First-principles data

| crystal | space group | theory | plasma frequency [eV] | rms Fermi velocity [×10⁵ m/s] | resistivity times mean free path [×10⁻¹⁶ Ω m²] | lowest plasma frequency [eV] | highest plasma frequency [eV] | resistivity times mean free path along best axis [×10⁻¹⁶ Ω m²] |
|---|---|---|---|---|---|---|---|---|
| Y₂AlGe₃ | Pnma | DFT-r2SCAN | 2.88 | 4.60 | 28.7 | 1.97 | 4.03 | 15.7 |
| Hf₂Zr₃Fe₂ | C2/m | DFT-r2SCAN | 2.72 | 2.32 | 16.8 | 2.03 | 3.29 | 12.0 |
| La₃Ir₂Ga₂ | Pbcm | DFT-r2SCAN | 1.91 | 2.61 | 38.7 | 1.47 | 2.45 | 24.8 |
| La₄IrSe₂S | P2/m | r2SCAN+rVV10 | 2.54 | 3.36 | 27.2 | 2.03 | 3.14 | 18.4 |
| MgRhGa₂ | P2₁/c | DFT-r2SCAN | 2.45 | 3.93 | 34.8 | 1.98 | 2.75 | 28.3 |
| YPd₅Sn | P4/mmm | DFT-r2SCAN | 4.02 | 7.91 | 24.7 | 3.79 | 4.14 | 23.8 |
| PdZrTe₃ | P2₁/m | r2SCAN+rVV10 | 2.89 | 3.76 | 23.8 | 1.64 | 3.98 | 13.2 |
| Sr8Mg2Ga | C2/m | DFT-r2SCAN | 1.78 | 2.80 | 48.0 | 1.40 | 1.96 | 39.6 |
| BaNi₂As₄ | I4/mmm | DFT-r2SCAN | 3.02 | 4.44 | 26.2 | 2.51 | 3.24 | 23.4 |
| MgPt2Ag | P4/mmm | DFT-r2SCAN | 6.57 | 8.21 | 10.0 | 6.11 | 6.79 | 9.60 |
| Fe₄B₃ | Pnma | DFT-r2SCAN | 2.73 | 2.46 | 18.1 | 1.91 | 3.22 | 14.4 |
| Rh2RuIrSe8 | P2/m | DFT-r2SCAN | 3.14 | 3.26 | 17.5 | 2.98 | 3.29 | 15.2 |